DFT results

Compound & Symmetry & Theory & Remark & Magnetic moment [μ_B/atom] \\
\hline
Tl3K2I7 & P2/m, No. 10 & r2SCAN+rVV10 & - & 0.00 \\
FeCoBi2O6 & Pmc21, No. 26 & r2SCAN+U & - & 0.10 \\
W3Zn2Cs2O12 & R3, No. 146 & r2SCAN & - & 0.00 \\
Fe2Mn2Sr4O9 & I4mm, No. 107 & r2SCAN & - & 0.35 \\
NbLiO3 & Fmm2, No. 42 & r2SCAN & - & 0.00 \\
Ge4As2Te7 & R3m, No. 160 & r2SCAN+D4 & - & 0.00 \\
Ni3Li2F8 & P63mc, No. 186 & r2SCAN+U & the magnetic order is undecided & 0.00 \\
NbCo2Au & Fm-3m & r2SCAN+rVV10 & - & 0.00 \\
russellite WBi2O6 & - & HSE06+D3 & - & 0.00 \\
Cd3Tl4F12 & R-3m, No. 166 & r2SCAN & - & 0.00 \\
ZnMnSrAs2 & P-3m1, No. 164 & r2SCAN+rVV10 & - & 0.00 \\
B1 PbS & - & r2SCAN+rVV10 & - & 0.00 \\